Simulation summary

InGaZnO4 (amorphous), O atom (neighbours Ga at 1.83 Å (which has 4 O), In at 2.18 Å (6 O), In at 2.21 Å (6 O); 3.71 Å from the defect) at an O vacancy holding one H (charge -1; as H on metal; the missing O was bonded to 1 In and 2 Ga; nearest metals Ga at 1.5 Å, Zn at 1.6 Å, Zn at 2.3 Å, Ga at 2.5 Å and Ga at 3.0 Å) by LAK on r2SCAN geometries (remark: such values missed their lab check; a learned potential made the glass; metals trap two of the electrons, and in HSE06 such forms are almost never as stable as charge +1) -> ¹⁷O quadrupolar coupling constant C_Q 4.43 MHz, EFG tensor asymmetry 0.38
amorphous Ga-Zn oxide (Ga:Zn = 5:1), O atom (bonded to 2 Ga and 1 Zn; 2.99 Å from the defect) at interstitial H (charge -1; as a hydroxyl; nearest metals Ga at 2.3 Å, Zn at 2.4 Å, Ga at 2.5 Å, Ga at 2.6 Å and Ga at 2.7 Å) by r2SCAN (remark: such values missed their lab check; a learned potential made the glass; metals trap two of the electrons, and in HSE06 such forms are almost never as stable as charge +1; includes a lasting rearrangement of the glass) -> ¹⁷O quadrupolar coupling constant C_Q 5.30 MHz, EFG tensor asymmetry 0.81